{"compound": "gas-phase dissociative electron attachment e⁻ + ScEt2(OH) → ScEt2 + OH⁻", "method": "PBE0-D3(BJ)//ωB97X-D3(BJ)", "remark": "not checked against measurements", "reaction threshold energy from thermochemistry at 0 K [eV]": 3.91}
{"compound": "gas-phase dissociative ionization e⁻ + BCl2(OPh) → BCl2⁺ + OPh + 2 e⁻", "method": "CCSD(T)//ωB97X-D3(BJ)", "remark": "not checked against measurements", "reaction threshold energy from thermochemistry at 0 K [eV]": 12.34}
{"compound": "gas-phase ion-pair formation e⁻ + TeMe(NiPr2) → TeMe⁻ + NiPr2⁺ (rearranged) + e⁻", "method": "B2GP-PLYP-D3(BJ)//ωB97X-D3(BJ)", "remark": "not checked against measurements", "reaction threshold energy from thermochemistry at 0 K [eV]": 4.71}
{"compound": "dissociative electron capture by gaseous Ti(GeH3)Cl3 to give Ti(GeH3)Cl2⁻ and atomic chlorine", "method": "CCSD(T)//ωB97X-D3(BJ)", "remark": "not checked against measurements; some of this molecule's thresholds have a large triples correction", "reaction threshold energy from thermochemistry at 0 K [eV]": 2.16}
{"compound": "gas-phase ion-pair formation e⁻ + BCl2(iPr-amd) → BCl(iPr-amd)⁺ + Cl⁻ + e⁻", "system": "iPr-amd: N,N'-diisopropylacetamidinato", "method": "r2SCAN-D4//ωB97X-D3(BJ)", "remark": "not checked against measurements", "reaction threshold energy from thermochemistry at 0 K [eV]": 6.13}
{"compound": "the gas-phase ion-pair formation e⁻ + ScCl2(NEt2) → ScCl2⁻ + NEt2⁺ (rearranged) + e⁻", "method": "ωB97M-V//ωB97X-D3(BJ)", "remark": "not checked against measurements; unsure, as CCSD(T) disagrees", "reaction threshold energy from thermochemistry at 0 K [eV]": 7.34}
{"compound": "gas-phase dissociative ionization e⁻ + TiF2(NMe2)2 → TiF2(NMe2) + NMe2⁺ (rearranged) + 2 e⁻", "method": "ωB97M-V//ωB97X-D3(BJ)", "remark": "not checked against measurements", "reaction threshold energy from thermochemistry at 0 K [eV]": 8.77}
{"compound": "gas-phase dissociative ionization of TiCl4(py) forming pyridine⁺ and neutral TiCl4 plus 2 e⁻", "system": "py: pyridine", "method": "B2GP-PLYP-D3(BJ)//ωB97X-D3(BJ)", "remark": "not checked against measurements", "reaction threshold energy from thermochemistry at 0 K [eV]": 9.86}
{"compound": "the gas-phase ion-pair formation e⁻ + ZnCl(OAc) → ZnCl⁻ + OAc⁺ (rearranged) + e⁻", "method": "CCSD(T)//ωB97X-D3(BJ)", "remark": "not checked against measurements", "reaction threshold energy from thermochemistry at 0 K [eV]": 10.15}
{"compound": "gas-phase dissociative ionization e⁻ + MgCpPh → MgPh + Cp⁺ + 2 e⁻", "method": "r2SCAN-D4//ωB97X-D3(BJ)", "remark": "not checked against measurements", "reaction threshold energy from thermochemistry at 0 K [eV]": 11.65}
{"compound": "gas-phase dissociative ionization e⁻ + WF5(SMe) → WF5 + SMe⁺ (rearranged) + 2 e⁻", "method": "PBE0-D3(BJ)//ωB97X-D3(BJ)", "remark": "not checked against measurements", "reaction threshold energy from thermochemistry at 0 K [eV]": 10.34}
{"compound": "gas-phase dissociative ionization e⁻ + InCpCl2 → InCl2⁺ + Cp + 2 e⁻", "method": "CCSD(T)//ωB97X-D3(BJ)", "remark": "not checked against measurements", "reaction threshold energy from thermochemistry at 0 K [eV]": 10.40}